Calculated properties

crystal  system  theory  remark  result
amorphous indium gallium zinc oxide with an atomic ratio of In:Ga:Zn = 5:1:3  O atom (bonded to 1 In and 3 Zn at 2.01 to 2.10 Å), non-defective cell, melt-quench realization 6  r²SCAN with semicore states  such values missed their lab check; a learned potential made the glass  quadrupole coupling C_Q of ¹⁷O 3.78 MHz
a-In-Zn-O (cation ratio In:Zn = 5:1)  O atom (bonded to 4 In; 2.95 Å from the defect) at an O vacancy holding one H (charge +1; as H on metal; the missing O was bonded to 2 In and 1 Zn; nearest metals Zn at 1.9 Å, In at 2.2 Å, In at 2.5 Å, Zn at 3.2 Å and In at 3.2 Å)  DFT-r2SCAN  such values missed their lab check; a learned potential made the glass  quadrupole coupling C_Q of ¹⁷O 3.40 MHz; field-gradient asymmetry η 0.50